DFT results

## Ga1 In2 N3 (space group P-4m2), neutral point defect V_In (site 2 of 3), 48-atom cell
r2SCAN results
average outward relaxation of the first-neighbor shell around the defect: 0.187 Å
maximum atomic displacement in the host lattice: 0.221 Å

## Ag1 Cu5 Ni1 (space group I4mm), neutral point defect V_Ag, 35-atom cell
r2SCAN results
average outward relaxation of the first-neighbor shell around the defect: -0.071 Å
maximum atomic displacement in the host lattice: 0.224 Å